Calculated properties

RPBE ΔSCF on r2SCAN+rVV10 geometries gives a surface Ti atom (bonded to 7 Si, and to O of the adsorbate; level with the adsorbate-free surface's top heavy atom) beside reacted O3 (split into 3 × O (on Si and Ti)) on bare, unpassivated (001) surface of the C54 polymorph of TiSi₂ (coverage = 0.64/nm2) (remark: its lab check passed, but had no case like this; the thin slab distorts; the surface is metastable, as it has a lower form; its calibration, in a metal, may not carry over; other products may be lower) a Ti 2p3/2 binding energy (referenced to the Fermi level, calibrated to one measured line) of 454.24 eV.